DFT results

substitutional Al on an In site with added H near the amorphous HfO₂/amorphous In₂O₃ interface (depth in a-In₂O₃ = 0.3 Å, relative to interface 1) was studied in r2SCAN (remark: one site in one model; not checked against measurements), where its binding energy relative to interstitial H 4.9 Å into amorphous In₂O₃, bound positive, Fermi level at the amorphous In₂O₃ valence band edge equals -0.50 eV, its energy to release H to an interstitial site 4.9 Å into amorphous In₂O₃, Fermi level at mid-gap of amorphous In₂O₃ equals -0.50 eV and its Eb(H) referenced to H interstitial 4.9 Å inside a-In₂O₃, bound > 0, EF = EC of a-In₂O₃ equals -0.50 eV.